DFT results

We ran r2SCAN on an O atom (bonded to 1 In, 1 Ga and 2 Zn; 3.02 Å from the defect) at interstitial H (charge -1; as H on metal; nearest metals Zn at 1.6 Å, Zn at 1.7 Å, Zn at 2.5 Å, Zn at 2.9 Å and Zn at 3.1 Å) in reduced-density amorphous InGaZnO4 (ρ = 5.53 g cm⁻³) (remark: not checked against measurements; a learned potential made the glass; usually not the lowest form at this charge; includes a lasting rearrangement of the glass; without the cell's charged background, about 0.2 eV higher per unit of positive charge; with the core hole its sign may differ) and found that its initial-state chemical shift of the O 1s binding energy from its mean in the defect-free film is -0.03 eV and its initial-state O 1s core-level binding energy shift relative to the same atom in the defect-free structure is 0.01 eV.